Calculated properties

- low-pressure Mg<sub>3</sub>BN<sub>3</sub>, substitutional platinum impurity at the boron site (PtB), on 1 of 6 sublattice sites: DFT (PBEsol) net spin moment of the cell 1 μB, largest spin moment on one atom 0.326 μB